## Cu2MgTiS4 (Pmn2_1)
DFT (r2SCAN) results
enthalpy of formation: -1.07 eV atom⁻¹

## CeNi2Ga7 (Cmcm)
DFT (r2SCAN) results
remark: the magnetic order is undecided
net magnetization: 0.00 μB/atom